Simulation summary

Formula	Symmetry	Case	Theory	Result
molybdenum disulfide	-	free-standing 2D crystal, biaxial in-plane strain ε = +1.5%	HSE	calculated band gap 2.11 eV
SnGe2Se3	P4/mmm	-	GGA-PBEsol	volume per atom 23.2 Å3/atom
PdSnSb2	No. 160	-	LAK	DOS near EF (about ±0.2 eV) 0.366 states/eV per atom; Fermi velocity averaged over the Fermi surface 7.518 10⁵ m/s
Tl2InGaSe4	No. 121	+4.5% [001] uniaxial strain	GGA-PBE	average transverse strain -0.979 %